Compound	Space group	System	experimental value	Functional	Remark	Result
MnFe	P-6m2, #187	-	-	BEEF-vdW	-	electronic DOS in a window of about ±0.4 eV centered on the Fermi energy 1.291 states/eV per atom
NiCo2Se4	C2/m, #12	(010)-oriented surface, thickness t = 8.9 Å	-	PBEsol	-	work function 5.05 eV
La5InSe4	I4/m	(100) surface, 9.7 Å film	-	BEEF-vdW	-	work function 3.03 eV
LaRhPF	P4/nmm	(100) surface, 9.7 Å film	-	PBEsol	-	electronic DOS in a window of about ±0.2 eV centered on the Fermi energy 0.315 states/eV per atom
Sc5SiSe4	I4/m, #87	(100)-oriented surface, thickness t = 12.8 Å	-	HSEsol	-	electronic DOS in a window of about ±0.2 eV centered on the Fermi energy 0.448 states/eV per atom
Cd3ZnSe4	I-42m, #121	-	-	PBEsol	-	volume per atom 26.5 Å^3/atom
zinc-blende aluminum arsenide	-	(110)-oriented surface, thickness t = 4.0 Å	bulk AlAs (F-43m): band gap 2.16 eV (298 K)	HSE06@PBE	-	calculated E_g 2.71 eV
Y2Pt3AgGe4	P-4m2	-	-	PBEsol	-	electronic DOS in a window of about ±0.4 eV centered on the Fermi energy 0.419 states/eV per atom
Y5InAl4	P4/mmm, #123	(110)-oriented surface, thickness t = 10.1 Å	-	LDA	doubtful: it includes the strain energy of another functional's geometry	surface formation energy 1.30 J m-2
AuAsTe	Pca21, #29	neutral vacancy on the tellurium sublattice (V_Te), 24-atom simulation cell, with respect to the elemental phases	-	mBEEF	doubtful: it includes the strain energy of another functional's geometry	E_f 2.09 eV
Ag6Sn5	C2/c, #15	neutral silver interstitial (Ag_i), 44-atom simulation cell	-	vdW-DF2	-	electronic DOS in a window of about ±0.4 eV centered on the Fermi energy 0.371 states/eV per atom
LuScMn3FeC4	C2, #5	-	-	HSE06	-	volume per atom 10.6 Å^3/atom
In2Ga3P5	I-4m2, #119	-	-	HSE06	-	formation energy from the elements -0.42 eV atom⁻¹
HgZn7S8	Cm, #8	neutral vacancy on the sulfur sublattice (V_S) (site 1 of 8), 32-atom simulation cell	-	r²SCAN	-	mean outward NN displacement Δr around the defect -0.183 angstrom; largest host-atom relaxation distance 0.640 angstrom
Mg4PtPdGe2	-	(11-20) film, ≈9 Å thick, Mg → Hg substitution at the outermost Mg sites	-	r²SCAN	-	work function 4.49 eV
ZrPtSi2	Cmcm, #63	(001)-oriented surface, thickness t = 5.9 Å	-	MACE-MPA-0 (machine-learned potential)	-	surface formation energy 1.49 J m-2